DD-PBE0 run on hydrogen interstitial (H_i) in a-In-W-Zn-O with In:W:Zn = 3:1:2, electron chemical potential at the CBM, ½H2 as the reservoir (remark: a learned potential made the glass; the activation energy is too high, to judge by measurements on In-Ga-Zn oxides) finished: standard deviation among samples of the sum E_f(most stable site) + long-range E_m, charge +1 = 0.05 eV